DFT results

1. HfZrO4 in Pc, -1% biaxial strain in the (001) plane: PBEsol hole eff. mass (directional harmonic avg.) 2.029 m0, energy difference ΔE with respect to the unstrained lattice 3.559 meV per atom, average of the two in-plane principal stresses (tension taken as positive) -4.864 GPa
2. ZrTiO4 in P-4m2, at 8 GPa: PBE (remark: doubtful) hole eff. mass (directional harmonic avg.) 1.518 m0
3. Sn4S5Se3 in P3m1, +2% biaxial strain in the (0001) plane: GLLB-SC m_e* 0.37 m0
4. GaAl2Sb3 in Cc: LDA (remark: doubtful: it includes the strain energy of another functional's geometry) ΔE vs. Imm2 order -0.050 meV per atom
5. NbRu3O8 in R-3, -1.2% uniaxial strain along [1-100]: MACE-MPA-0 (machine-learned potential) volume 10.3 Å³/atom
6. MnFePt6 in Fm-3m: PBEsol D(E) averaged from about 0.2 eV below to about 0.2 eV above E_F 0.917 states/eV per atom, spin polarization near the Fermi level -3.82 %, maximum atom-resolved spin moment 3.754 Bohr magnetons
7. Sr2TiSnO6 in I4/m, -0.75% uniaxial strain along [001]: LDA volume 12.2 Å³/atom
8. Pb2SnTiO6 in Pmm2: PBEsol (remark: without LO-TO splitting) highest optical phonon frequency at Γ 719 cm^-1